{"formula": "reaction H2* → 2 H* on Al-terminated RuAl(100) precovered with 7.4 CH3 per nm²", "case": "in-plane cell area 1.07 nm²", "xc": "rev-vdW-DF2", "remark": "this method missed its lab check on clean surfaces' barriers; a stray imaginary mode, so a lower structure may lie near", "ETS − EIS, with the adsorbed reactant as initial state [eV]": 0.97}